Computed values

crystal	system	theory	TS C···H distance (bond cleavage) [Å]	imaginary frequency of the transition state (magnitude, rigid slab) [cm^-1]	Bader charge on the adsorbate in the transition state (net) [e]	ZPE correction to the forward barrier [eV]
the reaction Rh(MeCp)(chd)* → Rh(cyclo[C(CH2)CHCHCHCH])(chd)* + H* on Rh(111) precovered with 7.6 CO per nm²	1.57 nm² cell, chd: 1,3-cyclohexadiene	rev-vdW-DF2	1.47	897	0.60	-0.13